We ran PBE on Nb2WVO8 (space group C2/m) (remark: not the ground state) and found that its density of states within about 0.4 eV of the Fermi energy is 0.547 states/eV per atom, its spin polarization near E_F is 10.66 % and its max. atomic spin moment m_s is 1.469 Bohr magnetons.

When TaRu2 (space group Fd-3m) is calculated with PET-OMat-S (machine-learned potential), the formation enthalpy is -0.05 eV/atom.

We ran PBEsol on orthorhombic KNbO3 (shear strain of +2.25% between the [100] and [010] directions) and found that its elastic strain energy is 1.843 meV per atom and its shearing stress is 2.049 GPa.

We ran rVV10 on GeScGaS4 (space group R3m) and found that its crystallographic density D_x is 3.534 g/cm3, its average distance from each atom to its closest neighbor is 2.493 Å, its lattice parameter along the a axis is 3.673 Å, its unit-cell parameter c is 38.07 Å and its average nearest-neighbor distance at the 3-coordinate Ga site is 2.382 Å.

We ran r2SCAN on Ti (space group P6/mmm) (remark: doubtful: it includes the strain energy of another functional's geometry) and found that its ΔE vs. BCC is -157.1 meV per atom.

We ran revPBE on Li4NBr (space group P-43m) (remark: doubtful) and found that its hole conductivity effective mass (directional harmonic mean) is 2.210 m_e.

We ran HSEsol on InGaP2 (space group R3m) (on the lattice of InGaAs2) and found that its calculated minimum direct energy gap is 0.846 eV. In the lab, unstrained InGaP2 (CuPt-ordered, R3m) shows a band gap of 1.8 eV (298 K, approximate, spontaneously ordered sample).

We ran PBEsol on Mg3GaC (space group Pm-3m) and found that its Poisson's ratio (Voigt–Reuss–Hill average) is 0.222, its longitudinal acoustic velocity (polycrystalline average) is 6.488 km/s, its S-wave velocity of the polycrystalline material is 3.879 km/s and its Debye temperature from elastic constants is 499.9 K.